[LDA] silver copper indium telluride AgCuIn2Te4 (I-42m), (1 0 0)-oriented surface, 15.8-Å-thick slab: ionization potential = 5.0 eV
[HSE12] ScSeS(1 0 0) surface (P-1), 11.2-Å-thick slab: ionization potential = 5.2 eV
[rVV10] ordered AgAlS0.5Se1.5(1 0 0) surface (C2), 16.3-Å-thick slab: ionization potential = 6.3 eV
[LDA] barium palladium oxide BaPdO3 (P63mc), (11-20)-oriented surface, 11.3-Å-thick slab: ionization potential = 4.9 eV